Simulation summary

a V3Sb (111)/Hf2N2S (0001) stack was studied in r²SCAN+rVV10 with HSE06 band edges (remark: this method failed a lab check: a barrier's change between two metals on one substrate), where its electron barrier equals 0.138 eV and its hole barrier equals 1.61 eV.